Q: What does r²SCAN give for rhombohedral Li2TaNbO6 (#146) (+0.8% (0001) biaxial strain)?
A: The hole conductivity effective mass (directional harmonic mean) is 1.968 m0.

Q: What does r²SCAN give for monoclinic Ge2Sb2SeTe4 (#8)?
A: The cell volume per atom is 31.2 Å^3/atom.

Q: What does GGA-PBEsol give for a 2D form of WSSe (remark: doubtful)?
A: The E_vac − E_CBM is 3.97 eV.

Q: What does r²SCAN give for monoclinic Lu4InNbO10 (#9)?
A: The electron effective mass m* is 0.51 m0.